Computed values

AsMo2P3 (Cm, No. 8) | revPBE (remark: doubtful: it includes the strain energy of another functional's geometry) | ΔE_mix vs. C2/m MoP2 and C2/m MoAs2 32.53 meV/atom